Formula  Symmetry  Case  observed  Method  Result
FeSb2O6  P42/mnm  -  -  r²SCAN+U  current spin polarization along the optimal direction 0.0 %; maximal altermagnetic spin-splitting energy 0.00 eV; mean altermagnetic band splitting 0.000 eV; energy gain of the most stable altermagnetic configuration over the lowest non-altermagnetic one -6.2 meV per magnetic atom
cristobalite-type BPO4  -  -  -  PBE0  Eg (PBE0) 10.29 eV
Lu2CuSe3Br  P3m1  -  -  r²SCAN+rVV10  E_f -1.6 eV/atom
CsCrTe2  R-3m  -  -  DFT (PBE)  V/N 33 A^3/atom
MnSiB  Cmcm  -  -  DFT (PBE)  E_f -0.2 eV/atom
SrMo2O4  P2/c  -  -  r²SCAN+U  volumetric mass density 5.66 g/cm3; energy relative to competing phases 40 meV per atom
Sc2Rh3Ge5  Cmc21  -  -  r2SCAN meta-GGA  E_f -0.7 eV/atom
Rb3Mn2Cl7  I4/mmm  -  ordered moment 4.2 μB (Sr3Ti2O7 type, for Mn, along c, grown from the melt, neutron diffraction)  r²SCAN+U  largest local moment 4.46 Bohr magnetons; saturation magnetisation μ_0M_s 0.00 T; energy of the lowest non-ferromagnetic order relative to the ferromagnetic state -32 meV per magnetic atom
LaRh3ZnSi  P-6m2  -  -  DFT (PBEsol)  net spin moment 0.0 μB per atom
MgGe2F6  C2/c  -  -  a learned potential, quasi-harmonic to first order, on a structure that the potential relaxed and DFT didn't  direction-averaged linear CTE at room temperature (MLIP) 24.2 10⁻⁶/K; MLIP-predicted mode-averaged Gruneisen parameter at room temperature 0.31; constant-volume temperature derivative of pressure at room temperature from a machine-learned force field 0.57 MPa/K
Sr2MnSbO6  C2/m  -  -  r²SCAN+U  E_f -2.5 eV/atom
Ca4SbAsO  I4mm  -  -  r²SCAN+rVV10  calculated band gap 1.5 eV
NaHF2  I-4m2  NM calculation  NaHF2 (R-3m): density 2.14 g/cm³  DFT (PBE)  volumetric mass density 1.53 g/cm3; cohesive energy 3.61 eV/atom
BaBr6  I4/mcm  -  -  r2SCAN meta-GGA  net spin moment 0.0 μB per atom
Sr3SnRuO7  I4mm  -  -  r2SCAN meta-GGA  E_f -2.4 eV/atom
MgFeBeH6  P4/n  -  -  r2SCAN meta-GGA  volumetric mass density 2.71 g/cm3; energy relative to competing phases 104 meV per atom; cohesive energy 2.78 eV/atom
Sc3AlO6  R3  -  -  r²SCANh  net spin moment 0.0 μB per atom
NaLiTa2O6  Immm  -  -  r2SCAN meta-GGA  net spin moment 0.0 μB per atom
NaCuFe2S4  Pc  -  -  r2SCAN meta-GGA  volumetric mass density 3.37 g/cm3; cohesive energy 3.95 eV/atom
PrRu2Al2B  P4/mmm  -  -  DFT (PBE)  V/N 17 A^3/atom
LiLuZnP2  P3m1  -  -  r2SCAN meta-GGA  volumetric mass density 5.79 g/cm3; energy relative to competing phases 39 meV per atom; cohesive energy 3.90 eV/atom
SbI3Cl6  Pmmn  -  -  HSEsol  calculated min. direct gap 2.22 eV; calculated Eg (with SOC) 2.10 eV; volumetric mass density 2.42 g/cm3; energy relative to competing phases 28 meV per atom
RbTaS3  Pna21  -  -  HSE06 hybrid DFT  calculated min. direct gap 2.03 eV
alpha-LiGaO2  R-3m  no spin  LiGaO2 (orthorhombic, class 2mm, Pna21): density 4.19 g/cm³  r²SCAN+U+rVV10  volumetric mass density 5.18 g/cm3
Cs2BaEuI6  P21/c  -  -  DFT (PBE)  E_f -1.7 eV/atom
MoF4  Fmmm  -  -  r²SCAN+U  V/N 13 A^3/atom
PrRu2P2  I4/mmm  -  -  r2SCAN meta-GGA  E_f -1.1 eV/atom
Mn2TeO6  P21/c  -  -  r²SCAN+U  V/N 11 A^3/atom
LiGaSi2N4  Cc  -  -  HSE06 hybrid DFT  V/N 10 A^3/atom
K3PrS3  R3c  -  -  r2SCAN meta-GGA  V/N 28 A^3/atom
K3BF6  Fm-3m  -  -  r²SCAN0  net spin moment 0.0 μB per atom
Ta3Co2  P4/mbm  -  -  r2SCAN meta-GGA  V/N 15 A^3/atom